Computed values

r²SCAN + a Boltzmann-Landauer line model gives a polycrystalline bcc W interconnect line with a 1 nm nonconducting liner (trench twice as deep as wide, 295 K, diffuse walls, no grain boundaries) (remark: not checked against measurements; some of the line model's inputs missed their lab checks) a unit-length resistance of the line at a trench width of 12 nm of 481 Ω/μm.

r²SCAN + a Boltzmann-Landauer line model gives a polycrystalline hcp Ru interconnect line with a 1 nm nonconducting liner (trench twice as deep as wide, 295 K, diffuse walls, grain length three times the conductor's width) (remark: not checked against measurements; some of the line model's inputs missed their lab checks; the functionals differ widely on the bulk resistivity; the grain boundaries' resistance may not be converged) a unit-length resistance of the line at a trench width of 12 nm of 535 Ω/μm.

r²SCAN + a Boltzmann-Landauer line model gives a polycrystalline MnP-type NiSi interconnect line with no liner (trench twice as deep as wide, 295 K, diffuse walls, grains as long as the conductor is wide) (remark: not checked against measurements; some of the line model's inputs missed their lab checks; the grain boundaries' resistance may not be converged; the grain boundaries' resistance may depend on the cell) a unit-length resistance of the line at a trench width of 8 nm of 3720 Ω/μm, a unit-length resistance of the line at a trench width of 10 nm of 1990 Ω/μm, a unit-length resistance of the line at a trench width of 15 nm of 655 Ω/μm, a unit-length resistance of the line at a trench width of 20 nm of 304 Ω/μm and a unit-length resistance of the line at a trench width of 50 nm of 30.2 Ω/μm.